Calculated properties

- MoSi2-type AlAu₂, +0.8% uniaxial strain along [110]: PBEsol N(E) within ~0.2 eV of EF 0.242 states/eV per atom, average vF 11.46 10⁵ m/s, ΔE vs. the undeformed cell 0.396 meV/atom, uniaxial stress σ (positive in tension) 0.894 GPa
- Ag₂BaGe₃ in P6/mmm: HSE06 (remark: doubtful) N(E) within ~0.2 eV of EF 0.276 states/eV per atom